CuLi$_2$O$_8$W$_2$ [P$\bar{1}$, #2], for T = 300 K / DFT-r2SCAN / frequency below which heat is carried (50%) 57 cm-1 / frequency below which heat is carried (90%) 237 cm-1
AgO$_6$PtSr$_3$ [R$\bar{3}$c, #167] / DFT-r2SCAN / rms displacement at 298 K (O, c) 0.090 Å / rms displacement at 298 K (O, perpendicular to c) 0.089 Å
CuTa2O6 [P42/mnm] / DFT-r2SCAN (remark: has imaginary modes; without LO-TO splitting) / highest zone-center phonon frequency 911 cm-1
Bi$_2$O$_6$ScY [R3, #146] / DFT-r2SCAN / electron Frohlich coupling 2.18 / electron polaron binding 134 meV / electron polaron mass 1.2 m_e / hole Frohlich coupling 5.20 / hole polaron binding 335 meV / mean longitudinal polar phonon 60 meV
BaSr2CaSb2O [I4mm], at 300 K / r2SCAN+rVV10 / median free path (heat carriers) 24 nm / median speed (heat carriers) 2.1 km/s / median lifetime (heat carriers) 11 ps
F$_8$O$_2$V$_2$Zn [P$\bar{1}$, #2], holes / r2SCAN + SOC (remark: The holes are so heavy that they may hop rather than move in bands, which the calculation assumes) / Seebeck coefficient at 300 K (doping 1e+18 per cm³) 762 μV/K / Seebeck coefficient at 300 K (doping 1e+19 per cm³) 564 μV/K / Seebeck coefficient at 300 K (doping 1e+20 per cm³) 366 μV/K / Seebeck coefficient at 300 K (doping 1e+21 per cm³) 174 μV/K
CuIn2AsTe2 [I-4m2, No. 119], 300 K / r2SCAN+rVV10 / lattice thermal conductivity 8.7 W/(m K) / isotopically pure lattice thermal conductivity 8.8 W/(m K) / lattice thermal conductivity in 100 nm grains 4.1 W/(m K) / lattice thermal diffusivity 6.4 mm²/s / isochoric heat capacity 1.36 MJ/(m³ K) / heat capacity weighted anharmonic linewidth percent of frequency 1.4
MnSeTeZn [R3m, #160] / r2SCAN+rVV10 and HSE06 / strongest infrared line 214 cm-1 / strongest infrared line's intensity 237 km/mol / total infrared intensity 608 km/mol / highest polar longitudinal frequency 241 cm-1